DFT results

baddeleyite-type HfO$_{2}$, Cu–C defect pair (Cu$_{\mathrm{i}}$–C$_{\mathrm{O}}$), charge 0, spin 1/2, on the O site with 4 Hf at a mean 2.20 Å, about C1 symmetry, nucleus: O with 3 Hf at 2.04 to 2.14 Å, 2.65 Å from the atom with the most spin; DFT-HSE06; oxygen-17 hyperfine interaction tensor eigenvalue closest to zero: -4.34 MHz; ¹⁷O principal hyperfine coupling constant (middle by magnitude): -4.74 MHz; ¹⁷O HFC principal value A$_{ii}$ (greatest in magnitude): -20.1 MHz; core contribution to the ¹⁷O Fermi contact term: 3.84 MHz
alpha-Al2O3 [R-3c], Ru on Al's site, charge +2, spin 3/2, about C3 symmetry, nucleus: O with 3 Al at 1.91 to 2.08 Å and 1 Ru at 1.96 Å, 1.96 Å from the atom with the most spin, mean of 3 alike; DFT-HSE06; oxygen-17 hyperfine interaction tensor eigenvalue closest to zero: -2.01 MHz; ¹⁷O principal hyperfine coupling constant (middle by magnitude): 3.58 MHz; ¹⁷O HFC principal value A$_{ii}$ (greatest in magnitude): -7.20 MHz; core contribution to the ¹⁷O Fermi contact term: 2.62 MHz
MgO [Fm-3m, #225], Li substitutional on Mg, charge +1, spin 1, about Cs symmetry, nucleus: O with 5 Mg at 2.07 to 2.11 Å and 1 Li at 2.09 Å, 2.97 Å from the atom with the most spin; DFT-HSE06 (remark: HSE06, which gave the structure, may spread the hole too far); oxygen-17 hyperfine interaction tensor eigenvalue closest to zero: 1.00 MHz; ¹⁷O principal hyperfine coupling constant (middle by magnitude): 3.82 MHz; ¹⁷O HFC principal value A$_{ii}$ (greatest in magnitude): -17.4 MHz; core contribution to the ¹⁷O Fermi contact term: 6.66 MHz
β-Ga2O3 [C2/m], Pb on Ga's site, charge 0, spin 1/2, on the Ga site with 6 O at a mean 2.00 Å, about Cs symmetry, nucleus: O with 3 Ga at 1.86 to 2.07 Å and 1 Pb at 2.34 Å, 2.34 Å from the atom with the most spin, mean of 2 alike; DFT-HSE06 (remark: this charge is never the stable one); oxygen-17 hyperfine interaction tensor eigenvalue closest to zero: -41.2 MHz; ¹⁷O principal hyperfine coupling constant (middle by magnitude): -41.3 MHz; ¹⁷O HFC principal value A$_{ii}$ (greatest in magnitude): -75.4 MHz; core contribution to the ¹⁷O Fermi contact term: 8.87 MHz
monoclinic ZrO$_{2}$ [P2$_{1}$/c, #14], Sc–Nb defect pair (Sc$_{\mathrm{Zr}}$–Nb$_{\mathrm{Zr}}$), charge -1, spin 1/2, about C1 symmetry, nucleus: O with 3 Zr at 2.16 to 2.27 Å and 1 Nb at 2.17 Å, 2.17 Å from the atom with the most spin; DFT-HSE06; oxygen-17 hyperfine interaction tensor eigenvalue closest to zero: 4.92 MHz; ¹⁷O principal hyperfine coupling constant (middle by magnitude): 5.84 MHz; ¹⁷O HFC principal value A$_{ii}$ (greatest in magnitude): -5.97 MHz; core contribution to the ¹⁷O Fermi contact term: 1.57 MHz
zircon-type HfSiO$_{4}$, H–Al defect pair (H$_{\mathrm{i}}$–Al$_{\mathrm{Si}}$), charge +1, spin 1/2, about C1 symmetry, nucleus: O with 1 Si at 1.63 Å and 2 Hf at 2.12 to 2.33 Å, 2.67 Å from the atom with the most spin; DFT-HSE06; oxygen-17 hyperfine interaction tensor eigenvalue closest to zero: 0.73 MHz; ¹⁷O principal hyperfine coupling constant (middle by magnitude): 0.91 MHz; ¹⁷O HFC principal value A$_{ii}$ (greatest in magnitude): -30.5 MHz; core contribution to the ¹⁷O Fermi contact term: 8.51 MHz
rutile GeO2 [P42/mnm], Cu on Ge's site, charge +1, spin 2, about C2v symmetry, nucleus: O with 3 Ge at 1.87 to 1.90 Å, 4.34 Å from the atom with the most spin, mean of 2 alike; DFT-HSE06; oxygen-17 hyperfine interaction tensor eigenvalue closest to zero: -0.77 MHz; ¹⁷O principal hyperfine coupling constant (middle by magnitude): -0.80 MHz; ¹⁷O HFC principal value A$_{ii}$ (greatest in magnitude): -3.32 MHz; core contribution to the ¹⁷O Fermi contact term: 0.62 MHz
antiferrodistortive TiSrO$_{3}$, Ni substitutional on Ti, charge -1, spin 1/2, about C1 symmetry, nucleus: O with 1 Ti at 1.91 Å, 1 Ni at 1.94 Å and 4 Sr at 2.66 to 2.79 Å, 1.94 Å from the atom with the most spin; DFT-HSE06 (remark: some of the distortion may be the host's own); oxygen-17 hyperfine interaction tensor eigenvalue closest to zero: -10.1 MHz; ¹⁷O principal hyperfine coupling constant (middle by magnitude): -13.6 MHz; ¹⁷O HFC principal value A$_{ii}$ (greatest in magnitude): -13.7 MHz; core contribution to the ¹⁷O Fermi contact term: -2.24 MHz
ZrHfO$_{4}$ [Pc, #7], H–Al defect pair (H$_{\mathrm{i}}$–Al$_{\mathrm{Zr}}$), polar orthorhombic phase, Hf and Zr in alternate (001) planes, charge +1, spin 1/2, about C1 symmetry, nucleus: O with 2 Zr at 2.09 to 2.21 Å, 1 Hf at 2.19 Å and 1 O at 2.28 Å, 2.28 Å from the atom with the most spin; DFT-HSE06 (remark: a lower, rearranged state exists); oxygen-17 hyperfine interaction tensor eigenvalue closest to zero: 0.24 MHz; ¹⁷O principal hyperfine coupling constant (middle by magnitude): -0.91 MHz; ¹⁷O HFC principal value A$_{ii}$ (greatest in magnitude): -165 MHz; core contribution to the ¹⁷O Fermi contact term: 47.3 MHz
ZrSiO$_{4}$ [I4$_{1}$/amd, #141], La substitutional on Zr, charge +1, spin 1, about C1 symmetry, nucleus: O with 1 Si at 1.65 Å and 1 Zr at 2.11 Å, with the most spin; DFT-HSE06 (remark: the defect's images may have set the spin's place); oxygen-17 hyperfine interaction tensor eigenvalue closest to zero: 15.8 MHz; ¹⁷O principal hyperfine coupling constant (middle by magnitude): 16.3 MHz; ¹⁷O HFC principal value A$_{ii}$ (greatest in magnitude): -119 MHz; core contribution to the ¹⁷O Fermi contact term: 38.1 MHz
α-quartz SiO$_{2}$, Hf–As defect pair (Hf$_{\mathrm{Si}}$–As$_{\mathrm{Si}}$), charge 0, spin 1/2, about C1 symmetry, nucleus: O with 1 Si at 1.63 Å, 1 As at 1.86 Å and 1 Hf at 2.84 Å, 1.86 Å from the atom with the most spin; DFT-HSE06 (remark: this charge is never the stable one); oxygen-17 hyperfine interaction tensor eigenvalue closest to zero: -85.6 MHz; ¹⁷O principal hyperfine coupling constant (middle by magnitude): -86.0 MHz; ¹⁷O HFC principal value A$_{ii}$ (greatest in magnitude): -202 MHz; core contribution to the ¹⁷O Fermi contact term: 31.0 MHz
rutile TiO$_{2}$, Co substitutional on Ti, charge -1, spin 2, about D2h symmetry, nucleus: O with 3 Ti at 1.94 to 1.99 Å, 4.5 Å from the atom with the most spin, mean of 2 alike; DFT-HSE06 (remark: the ground state is unsure); oxygen-17 hyperfine interaction tensor eigenvalue closest to zero: -0.14 MHz; ¹⁷O principal hyperfine coupling constant (middle by magnitude): -0.21 MHz; ¹⁷O HFC principal value A$_{ii}$ (greatest in magnitude): -0.85 MHz; core contribution to the ¹⁷O Fermi contact term: 0.07 MHz
hexagonal La$_{2}$O$_{3}$, Sb substitutional on La, charge +1, spin 1/2, about C3v symmetry, nucleus: O with 1 Sb at 1.99 Å and 3 La at 2.44 to 2.45 Å, 1.99 Å from the atom with the most spin; DFT-HSE06 (remark: this charge is never the stable one); oxygen-17 hyperfine interaction tensor eigenvalue closest to zero: 4.93 MHz; ¹⁷O principal hyperfine coupling constant (middle by magnitude): 4.93 MHz; ¹⁷O HFC principal value A$_{ii}$ (greatest in magnitude): 5.66 MHz; core contribution to the ¹⁷O Fermi contact term: -0.98 MHz
zincite (ZnO), Ir substitutional on Zn, charge 0, spin 3/2, about C3v symmetry, nucleus: O with 4 Zn at 1.96 to 1.98 Å, 4.94 Å from the atom with the most spin, mean of 3 alike; DFT-HSE06; oxygen-17 hyperfine interaction tensor eigenvalue closest to zero: -0.78 MHz; ¹⁷O principal hyperfine coupling constant (middle by magnitude): -0.79 MHz; ¹⁷O HFC principal value A$_{ii}$ (greatest in magnitude): -1.29 MHz; core contribution to the ¹⁷O Fermi contact term: 0.06 MHz